bilayer of WSSe (Se-W-S from the bottom) on WSSe (S-W-Se from the bottom) with its upper layer shifted 1/6 of the cell's long diagonal from AbA AbA stacking, sites lettered from the bottom, anions in capitals, AbA BcB is at 1/3
functional: r2SCAN+rVV10
remark: not checked against measurements
relative energy with respect to AbA BcB stacking: 38.45 meV per unit cell
vdW gap d_vdW (atomic plane to atomic plane): 3.648 Å
potential step (top vacuum minus bottom vacuum): -5.9 mV

a bilayer of MoSSe (S-Mo-Se from the bottom) with its upper layer shifted 7/12 of the cell's long diagonal from AbA AbA stacking, sites lettered from the bottom, anions in capitals, AbA BcB is at 1/3
functional: r2SCAN+rVV10
remark: not checked against measurements
relative energy with respect to AbA BcB stacking: 13.12 meV per unit cell
vdW gap d_vdW (atomic plane to atomic plane): 3.255 Å
potential step (top vacuum minus bottom vacuum): 1426.7 mV

vertical heterojunction of single-layer MoSe2 over single-layer WSe2 in parallel AbA CaC stacking, sites lettered from the bottom, anions in capitals, strained to a common lattice
functional: HSE06-D3(BJ) on r2SCAN+rVV10 geometries
remark: not checked against measurements; sensitive to the layer spacing, which this method didn't relax
relative energy with respect to AbA BcB stacking: 1.62 meV per unit cell

bilayer of WSSe (S-W-Se from the bottom) on MoSSe (S-Mo-Se from the bottom) midway between AbA BcB and AbA CaC stacking, sites lettered from the bottom, anions in capitals, strained to a common lattice
functional: optB86b-vdW
remark: not checked against measurements; sensitive to the choice of valence shells
relative energy with respect to AbA BcB stacking: 18.36 meV per unit cell
vdW gap d_vdW (atomic plane to atomic plane): 3.239 Å

a bilayer of H-MoSTe (Te-Mo-S from the bottom) on WSe2 midway between AbA BcB and AbA CaC stacking, sites lettered from the bottom, anions in capitals, strained to a common lattice
functional: RPA@PBEsol on r2SCAN+rVV10 geometries
remark: not checked against measurements; sensitive to the layer spacing, which this method didn't relax
relative energy with respect to AbA BcB stacking: 9.85 meV per unit cell

R-type MoSe2 homobilayer with AbA AbA stacking, at +4% biaxial strain, sites lettered from the bottom, anions in capitals
functional: LDA
remark: not checked against measurements
relative energy with respect to AbA BcB stacking: 91.84 meV per unit cell
vdW gap d_vdW (atomic plane to atomic plane): 3.778 Å

R-type MoS2 homobilayer with AbA AbA stacking, sites lettered from the bottom, anions in capitals
functional: HSE06-D3(BJ) on r2SCAN+rVV10 geometries
remark: not checked against measurements; sensitive to the layer spacing, which this method didn't relax
relative energy with respect to AbA BcB stacking: 116.19 meV per unit cell

bilayer of H-MoSTe (S-Mo-Te from the bottom) on MoSe2 midway between AbA BcB and AbA CaC stacking, sites lettered from the bottom, anions in capitals, strained to a common lattice
functional: r2SCAN+rVV10
remark: not checked against measurements
relative energy with respect to AbA BcB stacking: 20.15 meV per unit cell
vdW gap d_vdW (atomic plane to atomic plane): 3.226 Å
potential step (top vacuum minus bottom vacuum): 1440.2 mV

bilayer of WSSe (S-W-Se from the bottom) on MoSe2 in AbA AbA stacking, sites lettered from the bottom, anions in capitals, strained to a common lattice
functional: optB86b-vdW
remark: not checked against measurements; sensitive to the choice of valence shells
relative energy with respect to AbA BcB stacking: 75.41 meV per unit cell
vdW gap d_vdW (atomic plane to atomic plane): 3.715 Å

a parallel bilayer of H-MoTe2 in AbA AbA stacking, at -1% biaxial strain, sites lettered from the bottom, anions in capitals
functional: HSE06-D3(BJ) on r2SCAN+rVV10 geometries
remark: not checked against measurements; sensitive to the layer spacing, which this method didn't relax
relative energy with respect to AbA BcB stacking: 175.52 meV per unit cell

a bilayer of MoSSe (Se-Mo-S from the bottom) on MoSe2 with its upper layer shifted 5/12 of the cell's long diagonal from AbA AbA stacking, sites lettered from the bottom, anions in capitals, strained to a common lattice, AbA BcB is at 1/3
functional: r2SCAN+rVV10
remark: not checked against measurements
relative energy with respect to AbA BcB stacking: 7.87 meV per unit cell
vdW gap d_vdW (atomic plane to atomic plane): 3.345 Å
potential step (top vacuum minus bottom vacuum): -756.6 mV

parallel WSe2 bilayer at 50% of the in-plane displacement from AbA BcB to AbA CaC, at +4% biaxial strain, sites lettered from the bottom, anions in capitals
functional: rev-vdW-DF2
remark: not checked against measurements; sensitive to the choice of valence shells
relative energy with respect to AbA BcB stacking: 19.42 meV per unit cell
vdW gap d_vdW (atomic plane to atomic plane): 3.242 Å